Ca2Pt7ZnP3 (calcium platinum zinc phosphide) (space group I-4m2), neutral point defect V_{Pt} (site 1 of 4), supercell of 26 atoms; PBEsol; average DOS within approximately ±0.4 eV of the Fermi level: 0.352 states/eV per atom
Pd5InGe (palladium indium germanide) (space group P4/mmm), neutral point defect Pd_{In}, supercell of 28 atoms; HSEsol; average DOS within approximately ±0.4 eV of the Fermi level: 0.319 states/eV per atom